DFT results

Crystal	Symmetry	System	Functional	Remark	Result
3C-carborundum	F-43m	point defect H_C, charge +1, H relaxed off the site, like an interstitial beside a vacancy, no free-carrier scattering, 1e20 defects/cm³	r2SCAN + T-matrix and Boltzmann transport	this method missed its lab check on dopants that give free carriers; the defect's scattering is probably a little low	mean phonon-defect scattering rate from the force-constant change alone (2 THz) 1.8 ns⁻¹; mean phonon-defect scattering rate from the force-constant change alone (3 THz) 21 ns⁻¹; mean phonon-defect scattering rate from the force-constant change alone (4 THz) 270 ns⁻¹; mean phonon-defect scattering rate from the force-constant change alone (6 THz) 210 ns⁻¹; mean phonon-defect scattering rate from the force-constant change alone (8 THz) 160 ns⁻¹; mean phonon-defect scattering rate from the force-constant change alone (12 THz) 110 ns⁻¹
wurtzite aluminium nitride	-	vanadium incorporated on the aluminum sublattice, neutral, 2 unpaired electrons, 1e20 defects/cm³	HSE06 (partly with r2SCAN force constants) + T-matrix and Boltzmann transport	the same calculation in r2SCAN missed its lab check; leaves out scattering by the defect's spin or reorientation	mean phonon-defect scattering rate from the force-constant change alone (2 THz) 0.19 ns⁻¹; mean phonon-defect scattering rate from the force-constant change alone (3 THz) 1.0 ns⁻¹; mean phonon-defect scattering rate from the force-constant change alone (4 THz) 4.0 ns⁻¹; mean phonon-defect scattering rate from the force-constant change alone (6 THz) 64 ns⁻¹; mean phonon-defect scattering rate from the force-constant change alone (8 THz) 42 ns⁻¹; mean phonon-defect scattering rate from the force-constant change alone (12 THz) 14 ns⁻¹
beta-gallium sesquioxide	-	point defect Ti_Ga, octahedral Ga site, charge +1, no free-carrier scattering, 1e20 defects/cm³	r2SCAN + T-matrix and Boltzmann transport	this method missed its lab check on dopants that give free carriers; the defect's scattering is probably a little low; the change in the bonds probably reaches beyond the atoms calculated	mean phonon-defect scattering rate from the force-constant change alone (1.5 THz) 0.31 ns⁻¹; mean phonon-defect scattering rate from the force-constant change alone (2 THz) 1.4 ns⁻¹; mean phonon-defect scattering rate from the force-constant change alone (3 THz) 10 ns⁻¹; mean phonon-defect scattering rate from the force-constant change alone (4 THz) 39 ns⁻¹; mean phonon-defect scattering rate from the force-constant change alone (6 THz) 26 ns⁻¹
diamond (carbon)	-	point defect H_C, charge -1, 2 unpaired electrons, H relaxed off the site, no free-carrier scattering, 1e20 defects/cm³	HSE06 (partly with r2SCAN force constants) + T-matrix and Boltzmann transport	the same calculation in r2SCAN missed its lab check on dopants that give free carriers; leaves out scattering by the defect's spin or reorientation; from a small supercell, whose images affect the defect strongly	mean phonon-defect scattering rate from the force-constant change alone (4 THz) 0.33 ns⁻¹; mean phonon-defect scattering rate from the force-constant change alone (6 THz) 2.1 ns⁻¹; mean phonon-defect scattering rate from the force-constant change alone (8 THz) 15 ns⁻¹; mean phonon-defect scattering rate from the force-constant change alone (12 THz) 58 ns⁻¹; mean phonon-defect scattering rate from the force-constant change alone (16 THz) 160 ns⁻¹; mean phonon-defect scattering rate from the force-constant change alone (24 THz) 100 ns⁻¹